molybdenum in Im-3m, (100) cleavage with Cu replacing Mo atoms at the fracture plane, Γ_Cu = 2.52 nm⁻² (1 per 4 primitive 2D cells), cell charge q = 0, cleaved between atomic planes spaced by 1.58 Å; r2SCAN+rVV10 on r2SCAN geometries (remark: the same calculation in r2SCAN missed its lab check; r2SCAN probably overstates the clean faces' magnetism); change in the relaxed work of separation per Cu atom (its segregation energy from the crystal to the new surface, negative if it embrittles): -1.97 eV; relative change in the relaxed work of separation (from the pure crystal's): -10.6 %